Computed values

1. InGeSb (Cm, No. 8): HSE density of electronic states g(E) within roughly 0.2 eV on either side of the Fermi level 0.460 states/eV per atom, average band velocity magnitude at EF 11.02 10⁵ m/s
2. YScV2O8 (I-4, No. 82): r²SCAN εs 20.8
3. zinc-blende BP (F-43m), -3.6% biaxial strain in the (111) plane, other dimensions held: G0W0+BSE 589 nm refractive index with excitonic contributions included 3.206 [experimental value: unstrained BP (F-43m): refractive index 3 (at 632.8 nm, 298 K, Brewster angle)]
4. Zr2TaC3 (Immm): HSE calculated energy band gap 0.00 eV